Mg4Cu2In3 (C2/m) by r2SCAN meta-GGA => plasma frequency ωp 6.24 eV, √⟨v_F²⟩ 10.1 ×10⁵ m/s, resistivity–mean free path product (ρλ) 13.3 ×10⁻¹⁶ Ω m², minimum plasma energy ħω_p 5.39 eV, ħω_p (max) 6.67 eV, ρ × λ (best axis) 11.5 ×10⁻¹⁶ Ω m²
Y₃Mg₄ (P6₃/m, no. 176) by r2SCAN meta-GGA => plasma frequency ωp 1.97 eV, √⟨v_F²⟩ 2.24 ×10⁵ m/s, resistivity–mean free path product (ρλ) 31.7 ×10⁻¹⁶ Ω m², minimum plasma energy ħω_p 1.94 eV, ħω_p (max) 2.03 eV, ρ × λ (best axis) 28.7 ×10⁻¹⁶ Ω m²